[HSE03] GeSSe (space group Cc) (remark: doubtful: it includes the strain energy of another functional's geometry): energy per atom referenced to the I212121 atomic arrangement = 0.597 meV per atom